Calculated properties

## an adlayer of acac on Si-terminated CoSi2(111), 1.49 nm² cell, acac: acetylacetonate
r2SCAN+rVV10//rev-vdW-DF2 results
remark: not checked against measurements; the surface itself rearranges; a forced packing, past saturation
mean formation energy per adsorbate (6.1 per nm², against CH4(g), H2O(g) and H2(g)): 6.44 eV

## β-silicon nitride, nitrogen interstitial, charge 0, spin 1/2, about Cs symmetry, nucleus: Si with 5 N at 1.74 to 1.83 Å, 1.83 Å from the atom with the most spin
r2SCAN on HSE06 geometries results
remark: the isotropic part lacks core polarization
isotropic ²⁹Si hyperfine coupling a: 10.1 MHz
axial ²⁹Si hyperfine coupling b (A∥ = a + 2b): 0.91 MHz

## pristine (0001) facet of α-phase Al₂O₃, Si atom (bonded to 3 O of the surface) of reacted SiH2 (split into Si (on O) and 2 × H (on Al)), surface coverage 0.73 nm⁻²
r2SCAN on r2SCAN+rVV10 geometries results
remark: other products may be lower
Bader charge of Si (ground state): 1.67 e
Bader charge of Si (with the core hole, counting its charge): 1.94 e
adsorbate's gain of Bader electrons with the core hole (which overstates the charge transfer): 0.73

## a-InGaZnO₄ (cooling rate 270 K/ps), O atom (bonded to 1 Ga and 2 Zn; 2.48 Å from the defect) at interstitial H (charge +1; as a hydroxyl; nearest metals Ga at 2.4 Å, In at 2.6 Å, In at 2.8 Å, Zn at 2.9 Å and Ga at 3.1 Å)
r2SCAN results
remark: such values missed their lab check; a learned potential made the glass
quadrupole coupling C_Q of ¹⁷O: 4.64 MHz
field-gradient asymmetry η: 0.84

## transition structure for Mo(HCOO)(OH)Cl₂ formation by gas-phase addition of HCHO to MoO₂Cl₂, step 2 of the 2-step triplet mechanism
ωB97X-D3(BJ) results
H-C distance (bond that the reaction breaks): 1.33 Å
H-C Mayer bond order (bond that the reaction breaks): 0.53
H-O distance (bond that the reaction forms): 1.38 Å
H-O Mayer bond order (bond that the reaction forms): 0.30
C-O distance (bond that the reaction forms): 1.42 Å
C-O Mayer bond order (bond that the reaction forms): 0.83

## H-terminated Ge(100)-(2×1) (one H per dimer atom), etch step (*Ge)2GeF2 + H2O(g) → (*Ge)GeF2(OH) + *GeH (H2O breaking the Ge-Ge back bond; once the site has reacted with 1 HF), periodic slab with a lateral area of 1.28 nm²
HSE06-D3(BJ)//r2SCAN+rVV10 results
remark: not checked against measurements
adsorption energy before reaction (negative if bound): -0.32 eV
reaction energy (from the separated reactants to the product): 0.32 eV

## substrate-free HfO₂ film 8 cation layers thick, cut parallel to the (112) plane of the tetragonal P42/nmc crystal, indexed with a = 3.6 Å, b = 3.6 Å, c = 5.2 Å, no adsorbates
HSE06 on r2SCAN+rVV10 geometries results
remark: not checked against measurements; it may have no barrier to the lower form; only metastable; the k-mesh can miss a band edge
electron affinity (from the bulk band edge, face with the higher vacuum level): 0.67 eV
electron affinity (from the bulk band edge, face with the lower vacuum level): 0.65 eV

## α-cristobalite SiO₂(101) surface with 4.9 single silanol groups per nm², N atom (in C7H12NZr; bonded to 2 C and Zr) of the adsorbed product of the step O-Zr(C5H5)(NMe2)2* → O-ZrH(C5H5)(NMe2)* + MeN=CH2 (earlier: ZrCp(NMe2)3 binds at O-H and loses NMe2 as HNMe2), surface coverage 0.61 nm⁻²
r2SCAN+rVV10 results
remark: the product may have lower forms
shortest bond length N-C: 1.44 Å
longest bond length N-C: 1.46 Å
bond length N-Zr: 2.02 Å
height above the adsorbate-free surface's top heavy atom: 2.8 Å

## Al₈Mo₃ (space group C2/m, No. 12), aluminum vacancy, Al(4i) site with dNN = 2.55 Å (to Mo), cell angle β = 101°
LAK + defect scattering theory results
remark: not checked against measurements; only the initial slope, as a whole at.% may add far less; may not be converged with the cell's size
residual resistivity in the dilute limit (averaged over directions): 3250 μΩ cm per at.%

## monoclinic arsenic triselenide (space group P2₁/c, No. 14), molybdenum-for-arsenic substitution, Wyckoff site 4e with 3 Se neighbors at an average distance of 2.43 Å, chemical potentials set to those of the pure elements
r2SCAN+rVV10 with HSE06 band edges results
remark: a lower state may be missing; not checked against measurements
formation energy with Fermi level in mid gap: 0.83 eV
most stable charge with Fermi level in mid gap: 0.00 e

## the gas-phase dissociative ionization e⁻ + SiH2(py) → SiH(py) + H⁺ + 2 e⁻, py: pyridine
PBE0-D3(BJ)//ωB97X-D3(BJ) results
remark: not checked against measurements
thermochemical threshold energy at 0 K: 16.50 eV

## gas-phase reaction e + LuOCl → LuCl + O⁺ + 2e
CCSD(T)//ωB97X-D3(BJ) results
remark: not checked against measurements
thermochemical threshold energy at 0 K: 18.95 eV